Acetone adsorbed on amorphous SiO$_2$ film surface with an areal OH density of 4.1/nm² (surface cell area 1.45 nm²) was studied in r2SCAN+rVV10 (remark: not checked against measurements; one patch of a glass that a learned potential made; the slab has a lower form), where its molecular adsorption energy (negative if bound) equals -1.16 eV.